With PET-OMat-S (machine-learned potential), we obtain for BaTiAs<sub>2</sub> (#194) (at the lattice parameters of BaHfAs<sub>2</sub>) a lowest optical phonon frequency at Γ (imaginary shown as negative) of 53.83 1/cm. With PBEsol, we obtain for Rb<sub>2</sub>VCl<sub>3</sub>F (#71) (remark: not the ground state) a lowest optical phonon frequency at Γ (imaginary shown as negative) of 45.57 1/cm.